Simulation summary

Q: What does HSEsol give for Ga2Ni2Ba (100) [I4/mmm] (8.3 Å thick film)?
A: The calculated band gap is 0.0 eV.